Computed values

Q: What does DFT-PBEsol give for ScSbTe3 (space group Pnma)?
A: The formation energy is -0.64 eV/atom.

Task: estimate the MS-PBEl result for substitutional Ag in gamma-Fe (1 of 27 replaced) (remark: doubtful: it includes the strain energy of another functional's geometry).
Answer: substitution energy 0.83 eV

Q: What does DFT-PBEsol give for intermetallic LaRh6Sn4 (space group P-6m2)?
A: The formation energy is -0.57 eV/atom.

Task: estimate the DFT-HSE06 result for a (110)-oriented surface of CsAgS3 (cesium silver sulfide) (space group C2/c) (thickness t = 10.3 Å) (remark: doubtful: a label or description may not fit the structure that was computed).
Answer: calculated band gap 2.58 eV